{"compound": "Cu3SbS4", "space_group": "P-43m", "experiment": "Cu3SbS4 (famatinite, I-42m): density = 4.687 g/cm³ (299 K, X-ray density)", "method": "DFT-r2SCAN", "shear modulus [GPa]": 27.1, "Young's modulus of elasticity [GPa]": 72.8, "Poisson coefficient": 0.34, "calculated density [g/cm3]": 4.72, "bulk modulus −V(∂P/∂V) [GPa]": 77.4, "universal anisotropy index A^U": 0.73}
{"compound": "C14H11N3O2", "space_group": "P-1", "method": "r2SCAN+rVV10", "energy above the hull (EAH) [meV atom⁻¹]": 316, "crystal binding energy relative to isolated atoms [eV/atom]": 5.15, "calculated density [g/cm3]": 1.43}